Calculated properties

At the r2SCAN meta-GGA level, SrYbRh4 intermetallic (space group F-43m, No. 216) shows a mean atomic volume of 18.1 Å³/atom.
At the HSE06 hybrid DFT level, Mg6SiN2Se (space group P4/mmm, No. 123) shows an enthalpy of formation of -0.71 eV/atom.